Calculated properties

## HfSi2 [P6222]
r2SCAN+SOC results
DOS within ~0.2 eV of EF: 0.318 states/eV per atom

## rubidium ruthenium oxide Rb4RuO4 [C2/m]
HSEsol results
net magnetic moment μ: 0.22 Bohr magnetons per atom

## Mg2Zn2Se3Te [C2]
r²SCAN results
directional harmonic mean hole mass ⟨1/mh*⟩⁻¹: 0.402 m₀

## gold gallium sulfide AuGaS2 [P42/m]
PET-OMat-S (machine-learned potential) results
lowest q = 0 optical phonon frequency ν_opt (minus sign if imaginary): 47.72 1/cm